{"compound": "hydroxylated wz-ZnO(0001) (5.6 μ-OH nm⁻²)", "system": "surface O atom (bonded to H and Zn, and to In of the adsorbate; donating an H bond to O; 0.6 Å above the adsorbate-free surface's top heavy atom) beside the adsorbed product of the step O-H* + In(NMe2)3 → O-In(NMe2)2* + HNMe2, coverage = 0.92/nm2", "method": "r2SCAN ΔSCF on r2SCAN+rVV10 geometries", "remark": "its lab check passed, but had no case like this; the slab has an unscreened polarization field; the product may have lower forms", "final-state term of ΔEB(O 1s) relative to the substrate peak [eV]": 0.93}